barium titanate in Amm2, no. 38, point defect Mg(Ti), 1 in 8; B3LYP (remark: doubtful); total magnetic moment per cell 2 μ_B